| crystal | space group | functional | excess enthalpy over a mechanical mixture of Pm-3m RhAl and Pm-3m RuAl [meV atom⁻¹] |
|---|---|---|---|
| RuRhAl2 | P4/mmm | revTPSS | -44.81 |